ωB97M-V//ωB97X-D3(BJ) gives gaseous OsBr4 (name: osmium tetrabromide) (remark: a ground state's spin is unsure) a ground-state multiplicity of 1.
RPBE//rev-vdW-DF2 predicts that CCHCH2O(ads) → CCHCHO(ads) + H(ads) on the Co(0001) surface (remark: not checked against measurements) has a reaction energy E_rxn, non-interacting separate adsorbates of -0.32 eV.
r2SCAN+rVV10 gives the N2 + chlorinated monoclinic HfO2(-111) system with 2.3 terminal and 6.9 bridging Cl per nm² (coverage 0.76 × 10¹⁴ cm⁻², molecular state) a surface preparation energy (distortion to the adsorption geometry) of 0.00 eV, a ΔE_def of the adsorbate of 0.00 eV, an interaction energy of the strained adsorbate and surface in the distortion/interaction analysis of -0.12 eV, a nonlocal vdW term of the adsorption energy of -0.08 eV, a ΔZPE of adsorption of 0.01 eV and a maximum harmonic frequency of the adsorbate of 2428 cm⁻¹.
rev-vdW-DF2 gives the H2(a) → 2 H(a) step on a RuAl(100) slab with Al termination a d(H–H) at the saddle point for the bond being cleaved of 1.11 Å, an abs(ν_imag) at the TS, rigid slab of 1249 cm⁻¹, a net atomic Bader charges summed over the adsorbate in the transition state of -0.63 e and a change in forward activation energy on including zero-point energy of -0.01 eV.
ωB97M-V/SMD//B3LYP-D4 with no outer waters predicts that [RhCl(H2O)5]²⁺ + Cl⁻ = [RhCl2(H2O)4]⁺ + H2O in aqueous solution (remark: this method missed its lab check; the method's mean absolute error on like measurements is 8.1 log units) has a base-10 logarithm of the binding constant K at 25 °C of 13.4 and a ΔG°_rxn(25 °C) of -76.7 kJ/mol.
RPBE//r2SCAN+rVV10 gives the etch step (*N)2SiF2 + H(g) → (*N)SiHF2 + *N• (H• breaking the Si-N back bond, from the Si side; once the site has reacted with 1 HF; the site also has a dative bond to *NH2) on Si3N4(0001) (β phase) covered by NH2 at 6.0 per nm² and NH at 6.0 per nm² (1.50 nm² slab cell) (remark: not checked against measurements) an E_ads before reaction (negative = bound) of 0.10 eV and a reaction energy referenced to the separated reactants of 0.14 eV.
LAK on r2SCAN geometries gives an O atom (bonded to 2 In and 2 Zn; 2.80 Å from the defect) at interstitial H (charge +1; as a hydroxyl; nearest metals Zn at 2.2 Å, Zn at 2.3 Å, In at 2.4 Å, Zn at 2.8 Å and In at 2.9 Å) in amorphous In-Zn mixed oxide with a molar In-to-Zn ratio of 1:1 (remark: such values missed their lab check; a learned potential made the glass) a ¹⁷O quadrupolar coupling constant C_Q of 3.18 MHz.
DD-RSH-CAM gives Hf on Al's site in wurtzite AlN (space group P63mc) (remark: spin-orbit coupling matters here, and is left out; less sure for a partly filled d or f shell; a lower state may be missing; this method missed its lab check) an ε(+1/0) − E_v of 5.57 eV and an E_c − ε(+1/0) of 0.83 eV.